B on Al's site next to Si on Al's site in wurtzite AlN [P63mc] (charge -1) was studied in r²SCAN (remark: such values missed their lab check), where its N 1s XPS binding energy shift from the pristine host (initial-state approximation, one atom 1.5 Å away from the defect center) equals -1.18 eV, its N 1s XPS binding energy shift from the pristine host (initial-state approximation, one atom 2.0 Å away from the defect center) equals -0.54 eV, its N 1s XPS binding energy shift from the pristine host (initial-state approximation, one atom 2.1 Å away from the defect center) equals -0.31 eV, its ΔE<sub>B</sub>(N 1s) relative to the perfect crystal (initial state, mean of 2 atoms 2.5 Å from the defect centre) equals 0.27 eV, its N 1s XPS binding energy shift from the pristine host (initial-state approximation, one atom 2.9 Å away from the defect center) equals -0.57 eV and its N 1s XPS binding energy shift from the pristine host (initial-state approximation, one atom 3.4 Å away from the defect center) equals -0.62 eV.